First-principles data

1. hydroxylated monoclinic HfO2(001), with 7.6 bridging OH per nm², B atom (bonded to 3 F, and to O of the surface) of intact adsorbed BF3, coverage 0.95 per nm²: PBEsol ΔSCF on r²SCAN+rVV10 geometries (remark: its lab check passed, but had no case like this) BE(B 1s) relative to E_vac of the surface prior to adsorption (single-line experimental calibration) 199.18 eV
2. bare TiN(100), B atom (in B2H5; bonded to 3 H and B, and to Ti of the surface) of the adsorbed product of the step B2H6 → H* + B2H5* (B2H6 dissociates at its B-H bond), coverage 0.86 per nm²: RPBE ΔSCF on r²SCAN+rVV10 geometries (remark: its lab check passed, but had no case like this; the product may have lower forms) B 1s core-level binding energy (CLBE, Fermi-level reference, aligned to one measured peak) 189.73 eV
3. bare AlN(10-10), B atom (bonded to 3 F, and to N of the surface) of intact adsorbed BF3, coverage 1.08 per nm²: HSE06 ΔSCF on r²SCAN+rVV10 geometries (remark: its lab check passed, but had no case like this; at best metastable, as a reacted form is lower; a bond of the surface opens) BE(B 1s) relative to E_vac of the surface prior to adsorption (single-line experimental calibration) 199.06 eV
4. p(2×2) asymmetric-dimer reconstruction of clean Ge(100), B atom (bonded to 3 Cl, and to Ge of the surface) of intact adsorbed BCl3, adsorbate coverage of 0.78 per nm²: r²SCAN ΔSCF on r²SCAN+rVV10 geometries (remark: its lab check passed, but had no case like this; partly dissociated, with a bond stretched by over 18%; at best metastable, as a reacted form is lower; less sure, as electrons probably drifted into a level that the hole pulls down) BE(B 1s) relative to E_vac of the surface prior to adsorption (single-line experimental calibration) 196.16 eV